With transition-state theory on rev-vdW-DF2//r2SCAN+rVV10, we obtain for tricarbonyl(trimethylenemethane)ruthenium adsorbed on a full inhibitor layer of trimethylamine (bound by NMe3 → C3H8N* + ½ H2; 3.2 per nm²) on pristine Ru(0001) (1.57 nm² cell) (remark: not checked against measurements; it binds more strongly between the inhibitors; rates may be too high at low temperature; with estimated vibrations) a log10 of the molecular desorption rate constant in s⁻¹ at 150 °C of 12.0. With r²SCAN, we obtain for the bound H–vacancy pair, with the vacancy on the Zr site, in zirconium disilicide in Cmcm (H next to 1 Si and 1 Zr) a shortest H-Si interatomic distance of 1.62 angstrom, a shortest H-Zr interatomic distance of 2.03 angstrom, a separation between H and the nearest non-vacant Si site of the ideal lattice of 1.55 angstrom and an off-centre distance of H from the nearest Zr vacancy site of 1.8 angstrom. With r²SCAN, we obtain for a Hf substitutional on Si in β-trisilicon tetranitride (charge 0) (remark: such values missed their lab check) an initial-state chemical shift of the nitrogen 1s binding energy with respect to the defect-free host, averaged over 2 atoms 2.0 Å from the defect centre (3rd of 3 environments at that distance in descending order of value) of -0.67 eV, a N 1s BE(defective) − BE(pristine), initial state only, single atom, 2nd highest value of 3 kinds of site at 2.0 Å from the defect centre of -0.57 eV, a nitrogen 1s initial-state core-level shift (CLS) in binding energy with respect to the pristine crystal, for the one atom with the highest value among 3 inequivalent types 2.0 Å from the center of the defect of -0.35 eV, an initial-state ΔBE(N 1s) vs. defect-free crystal (single atom at r = 2.8 Å from defect center) of 0.52 eV, a silicon 2p initial-state chemical shift in binding energy, referenced to the perfect lattice and averaged over the 2 atoms in the lower-valued of 2 distinct sets lying 3.0 Å from the centre of the defect of -0.18 eV and a Si 2p BE(defective) − BE(pristine), initial state only, single atom, higher-valued of 2 kinds of site at 3.0 Å from the defect centre of -0.05 eV. Calculations on F_i in a-Ga2O3 (charge -1, as a fluoride ion, with F bonded to Ga at 1.96 Å, Ga at 2.24 Å) with r²SCAN (remark: a learned potential made the glass) yield a highest defect-mode frequency in the harmonic, fixed-host approximation of 363 cm^-1 and a net Bader charge of that fluorine atom of -0.80 e. With GGA-PBEsol, we obtain for polar Pca2₁ ZrO2 containing La on 6.25% of cation sites together with compensating O-site vacancies on 1.56% of O sites (stress-free, one quasi-random Zr30La2O63 cell, single domain, axis 1 the long one and 3 along the polarization as counted from fluorite) (remark: not checked against measurements) an elastic stiffness coefficient c44 (Voigt notation) of 77 GPa, an elastic stiffness coefficient c55 (Voigt notation) of 72 GPa and an elastic stiffness coefficient c66 (Voigt notation) of 102 GPa. With r²SCAN, we obtain for wurtzite AlN with 8.33% B and 8.33% Gd on the cation sublattice (stress-free, one quasi-random Al40B4Gd4N48 cell, single domain) (remark: not checked against measurements) a piezoelectric constant e33 of 1.64 C/m², a piezoelectric constant e31 of -0.43 C/m², a piezoelectric constant e15 of -0.31 C/m² and an effective e31 of a clamped film of -1.03 C/m². With LDA, we obtain for polar orthorhombic (Pca21) HfO2 with Er on 12.5% of the cation sites and compensating vacancies on 3.12% of the O sites (stress-free, one quasi-random Hf28Er4O62 cell, single domain, axis 1 the long one and 3 along the polarization as counted from fluorite) (remark: not checked against measurements) an elastic stiffness coefficient c11 (Voigt notation) of 364 GPa, an elastic stiffness coefficient c22 (Voigt notation) of 397 GPa, an elastic stiffness coefficient c33 (Voigt notation) of 399 GPa, an elastic stiffness coefficient c23 (Voigt notation) of 142 GPa, an elastic stiffness coefficient c13 (Voigt notation) of 132 GPa and an elastic stiffness coefficient c12 (Voigt notation) of 161 GPa. With rev-vdW-DF2, we obtain for surface-bound CH3O on the (211) facet of rhodium (1.07 nm² cell) a mean formation energy per adsorbate at 0.9 per nm², referenced to CH4(g), H2O(g) and H2(g) of 0.40 eV, a mean formation energy per adsorbate at 3.7 per nm², referenced to CH4(g), H2O(g) and H2(g) of 0.53 eV, a mean formation energy per adsorbate at 5.6 per nm², referenced to CH4(g), H2O(g) and H2(g) of 0.70 eV, a mean formation energy per adsorbate at 7.5 per nm², referenced to CH4(g), H2O(g) and H2(g) of 0.82 eV, a mean formation energy per adsorbate at 8.4 per nm², referenced to CH4(g), H2O(g) and H2(g) of 0.90 eV and a mean formation energy per adsorbate at 9.4 per nm², referenced to CH4(g), H2O(g) and H2(g) of 1.00 eV. With HSE06 on r2SCAN geometries, we obtain for an O atom (bonded to 2 In and 1 Ga; 2.94 Å from the defect) at an O vacancy (charge 0; the missing O was bonded to 3 In; nearest metals In at 1.4 Å, In at 2.1 Å, In at 2.2 Å, In at 3.2 Å and In at 3.6 Å) in amorphous indium gallium zinc oxide with an atomic ratio of In:Ga:Zn = 10:1:1 (remark: such values missed their lab check; a learned potential made the glass) a ¹⁷O quadrupolar coupling constant C_Q of 5.79 MHz. Calculations on the reaction SiH2Cl2(g) → SiH2Cl* + Cl* (dissociative adsorption; the two halves go to facing atoms of two dimer rows) at whichever two nearby dimer atoms give the lowest path (bare Ge and bare Ge) on 2×1-reconstructed clean Ge(001) surface at +1.5% biaxial in-plane strain (2.64 nm² cell) with rev-vdW-DF2//r2SCAN+rVV10 (remark: not checked against measurements) yield an adsorption energy before reaction (negative if bound) of -0.45 eV, a product energy referenced to the separated reactants of -0.98 eV and an energy change from the separated reactants to the product, at the best site located of -1.27 eV. Calculations on gaseous SnBrI (name: bromoiodotin) with ωB97M-V without VV10//ωB97X-D3(BJ) (remark: not checked against measurements) yield a rotationally averaged electronic polarisability in the static limit of 15.2 Å^3. With RPBE//rev-vdW-DF2, we obtain for the elementary step CH2CHO* + O* → CH2CO* + OH* on Mo(110) (remark: not checked against measurements) a surface reaction energy ΔE, each adsorbate in its own cell of 0.82 eV. With unimolecular rate theory on PBE0-D3(BJ), we obtain for gaseous Ir(CH2CHCHCH2)Cp (10 Pa in 100 Pa of N2) (remark: the same calculation in ωB97M-V missed its lab check on main-group rates; the fastest channel needs a change of spin, so may be far slower) a log10 of an upper bound on the total one-step unimolecular decomposition rate in s⁻¹ at 100 °C of -38.8, a log10 of an upper bound on the total one-step unimolecular decomposition rate in s⁻¹ at 200 °C of -26.9, a log10 of an upper bound on the total one-step unimolecular decomposition rate in s⁻¹ at 300 °C of -19.2, a log10 of an upper bound on the total one-step unimolecular decomposition rate in s⁻¹ at 400 °C of -13.7 and a T(k_tot,upper = 0.01 s⁻¹) for one-step unimolecular decomposition of 780 °C. With RPBE//rev-vdW-DF2, we obtain for CN-covered Si-terminated Mo3Si(110) (1.35 nm² cell) (remark: not checked against measurements; lies above a mixture of thinner and denser layers in rev-vdW-DF2) a mean formation energy per adsorbate at 3.0 per nm², referenced to CH4(g), NH3(g) and H2(g) of 3.06 eV. With CCSD(T)//ωB97X-D3(BJ), we obtain for the SiH2F⁻ + Br dissociation channel of electron attachment to an isolated SiH2FBr molecule (remark: not checked against measurements) a thermochemical threshold at 0 K of 2.66 eV. Calculations on a bilayer of WSSe (Se-W-S from the bottom) on MoSSe (S-Mo-Se from the bottom) in AbA CaC stacking (sites lettered from the bottom, anions in capitals, strained to a common lattice) with optB86b-vdW (remark: not checked against measurements; sensitive to the choice of valence shells) yield a stacking energy relative to AbA BcB of -0.81 meV per unit cell and an interlayer spacing d (between the facing atomic planes) of 3.238 angstrom. Calculations on an interstitial Fe atom in tetraboron carbide in Cm (with the pure elements as reservoirs) with r2SCAN with HSE06 band edges (remark: a lower state may be missing; not checked against measurements) yield a ΔHf (EF = E_VBM + Eg/2) of 3.81 eV and a thermodynamically stable charge state at EF = E_VBM + Eg/2 of 0.00 e. With GGA-PBEsol, we obtain for Pca2₁ Hf0.5Zr0.5O2 with 12.5% Ti on the cation sites ((111) film at 0% biaxial strain, one quasi-random Hf14Zr14Ti4O64 cell, single domain, axis 1 the long one and 3 along the polarization as counted from fluorite) (remark: not checked against measurements) an elastic stiffness coefficient c44 (Voigt notation) of 80 GPa, an elastic stiffness coefficient c55 (Voigt notation) of 74 GPa and an elastic stiffness coefficient c66 (Voigt notation) of 118 GPa. Calculations on B–F bond cleavage in [B(OH)2F–F]⁻ via acid hydrolysis with aqueous H3O⁺ (3 further explicit waters, etchant at 1 mol/L, dissociative path) with r2SCAN-D4/SMD//B3LYP-D4 (remark: this method missed its lab check) yield a reactant-complex free energy at 25 °C, referenced to the free reactants of -9.3 kJ/mol, a Gibbs energy of the first transition state relative to the separated reactants (B-F breaks and H transfer, 25 °C) of 35.2 kJ/mol, a Gibbs free energy of the intermediate (bond cleaved, nothing in its place) relative to the separated reactants at 25 °C of 15.5 kJ/mol, a Gibbs free energy of TS2 (B–O bond formation) relative to the separated reactants at 25 °C of 39.1 kJ/mol and a Gibbs free energy of the product complex relative to the separated reactants at 25 °C of 13.6 kJ/mol. Calculations on the aqueous cleavage of the Si-O bond of Si(OH)3-OAs(OH)2 (a cluster model of arsenic-doped oxide) by HF with H3O⁺ (3 further explicit waters, etchant at 1 mol/L, its parts already together, associative path) with LC-ωPBE-D3(BJ)/SMD//B3LYP-D4 (remark: this method missed its lab check; the change with temperature is unreliable) yield a lg(k/s⁻¹) per bond from Eyring theory at 80 °C and c(preassociated etchant) = 1 mol/L of 3.4. With r2SCAN-D4//ωB97X-D3(BJ), we obtain for the gas-phase protolysis ZnCl2 + HI → ZnClI + HCl an enthalpy change of the reaction at 298 K of -22.5 kJ/mol. Calculations on AlHBr on W(110) with rev-vdW-DF2 (remark: some starts fell apart, so it may be short-lived) yield a nearest surface W distance from adsorbate Al of 2.60 angstrom, a nearest surface W distance from adsorbate H of 1.82 angstrom, an Al–Br bond distance in the adsorbate of 2.26 angstrom and an Al–H bond distance in the adsorbate of 1.80 angstrom. Calculations on the SiH2(CF3)⁻ + H dissociation channel of electron attachment to an isolated SiH3(CF3) molecule with PBE0-D3(BJ)//ωB97X-D3(BJ) (remark: not checked against measurements) yield a thermochemical threshold at 0 K of 1.66 eV. Calculations on an O atom (neighbours Zn at 1.89 Å (which has 4 O), Zn at 1.91 Å (3 O), In at 2.07 Å (5 O); 2.46 Å from the defect) at an O vacancy (charge 0; the missing O was bonded to 1 In, 1 Ga and 1 Zn; nearest metals In at 1.4 Å, Ga at 1.6 Å, Zn at 2.3 Å, Zn at 2.8 Å and Zn at 3.0 Å) in amorphous form of InGaZnO4 with r2SCAN ΔSCF (remark: not checked against measurements; a learned potential made the glass) yield a ΔBE(O 1s) relative to the O mean in the defect-free film of -0.16 eV.